| crystal | case | theory | calculated widest gap near the Fermi level [eV] | calculated gap between filled and empty levels [eV] | observed |
|---|---|---|---|---|---|
| NaCl-type cadmium(II) selenide | Ru at the Cd position (RuCd), x_Ru = 6.25% | mTASK | 0.537 | 0.000 | undoped CdSe (phase not stated): band gap 1.74 eV (bulk, direct) |